DFT results

## amorphous InGaZnO4, In atom (with a share of the trapped electrons; neighbours O at 2.14, 2.20, 2.30 and 2.36 Å; nearest metal In at 2.93 Å; 2.85 Å from the defect) at interstitial H (charge -1; as a hydroxyl; nearest metals Ga at 2.5 Å, In at 2.7 Å, In at 2.9 Å, In at 2.9 Å and Zn at 3.0 Å)
r²SCAN results
remark: such values missed their lab check, which had only other elements; a learned potential made the glass; it may ionize in a larger cell; metals trap two of the electrons, and in HSE06 such forms are almost never as stable as charge +1; includes a lasting rearrangement of the glass
¹¹⁵In NMR quadrupolar coupling parameter C_Q: 150 MHz
asymmetry ηQ of the quadrupole coupling tensor: 0.57